1. clean GaN(000-1)-(2×2) surface with Ga adatoms, reaction N2H4(g) → NH2* + NH2* (dissociative adsorption; NH2 goes to the N rest atom and NH2 to the Ga adatom) at an adatom and the nearest rest atom (bare Ga and bare N), 1.05 nm² cell: r2SCAN+rVV10 Bader charge of the reacting Ga atom at the transition state 1.66 e
2. In0.25Ga0.75N (10-10) surface, otherwise clean, reaction H* + H* → H2(g) (recombinative desorption) at two bonded surface atoms (Ga-H and N-H), 1.39 nm² cell: r2SCAN+rVV10 (remark: one random arrangement of the alloy) Bader charge of the reacting Ga atom at the transition state 1.62 e, Bader charge of the reacting N atom at the transition state -1.55 e